Simulation summary

LaSc5O9 (Cm) / r2SCAN+SOC (remark: doubtful: it includes the strain energy of another functional's geometry) / alloy formation enthalpy from the C2/m parent compounds Sc2O3 and La2O3 53.71 meV atom⁻¹